Calculated properties

formula  case  functional  remark  maximum protrusion of film oxygen beyond the film's outermost cations [angstrom]
short-circuited CoSi2(001)/Hf0.5Zr0.5O2(001)/CoSi2(001) capacitor with a ferroelectric Pca2_1 film and Si-terminated electrodes  8 cation planes thick, ordered alloy, fluorite-type CoSi2 strained to fit the film, abrupt single-domain model, polarization counted from cubic fluorite, with 1/2 O removed and 1/2 F added for each outermost cation at its top interface, polarized toward the top interface, at the interface that the polarization points toward  r2SCAN+rVV10  not checked against measurements; the electrode is strained by up to 5.1%  0.60